PET-OMat-S (machine-learned potential) predicts that La2CrFeB8 [#38] has a formation enthalpy of -0.42 eV atom⁻¹. SOGGA gives TaTi3P4 [#5] (remark: doubtful: it includes the strain energy of another functional's geometry) a formation enthalpy of -1.08 eV atom⁻¹. PET-OMAD-S (machine-learned potential) predicts that Ag3Al [#166] has a formation enthalpy of -0.04 eV atom⁻¹. DFT-PBEsol predicts that BaSrTaNbO6 [#216] has a formation enthalpy of -2.95 eV atom⁻¹. SevenNet-l3i5 (machine-learned potential) gives a free-standing 2D crystal of HfV2SnS8 [#6] (1 monolayer) (remark: doubtful: it includes the strain energy of another functional's geometry) a formation enthalpy of -0.87 eV atom⁻¹. DFT (LDA) predicts that TiCoAs [#62] (remark: doubtful: it includes the strain energy of another functional's geometry) has a formation enthalpy of -0.88 eV atom⁻¹. PET-OMat-S (machine-learned potential) gives Pb3Si3C4Ge2 [#8] a formation enthalpy of 0.71 eV atom⁻¹. DFT-HSE06 predicts that ordered Mg0.5Hg0.5S [#26] has a formation enthalpy of -0.88 eV atom⁻¹. DFT-r2SCAN gives Cu3ScIn2O6 [#12] a formation enthalpy of -1.73 eV atom⁻¹. rMS-RPBEl gives PbBrI [Pnma] (remark: doubtful: it includes the strain energy of another functional's geometry) a formation enthalpy of -0.67 eV atom⁻¹. DFT-r2SCAN gives Ti3MoCo2 [#123] a formation enthalpy of -0.23 eV atom⁻¹. DFT-PBEsol predicts that Zr4HfTaMo2C8 [C2/m] has a formation enthalpy of -0.70 eV atom⁻¹.